DFT results

rhombohedral SnCdTe2 (No. 166), neutral vacancy on the Cd sublattice (V_Cd), periodic cell with 28 atoms / PBEsol / mean outward relaxation of the nearest neighbours around the defect: 0.024 Å / maximum host-atom displacement Δr_max: 0.100 Å
trigonal TaC (No. 156), neutral vacancy on the C sublattice (V_C) (site 1 of 5), periodic cell with 30 atoms / PBE / mean outward relaxation of the nearest neighbours around the defect: -0.117 Å / maximum host-atom displacement Δr_max: 0.169 Å
orthorhombic ordered WGe0.25Si1.75 (No. 38), neutral vacancy on the Si sublattice (V_Si) (site 3 of 5), periodic cell with 24 atoms / r2SCAN / mean outward relaxation of the nearest neighbours around the defect: -0.027 Å / maximum host-atom displacement Δr_max: 0.141 Å
Mg3ZnO4 (C2/m), neutral Zn-on-Mg antisite (site 1 of 2), 32-atom cell / PBEsol / mean outward relaxation of the nearest neighbours around the defect: 0.026 Å / maximum host-atom displacement Δr_max: 0.029 Å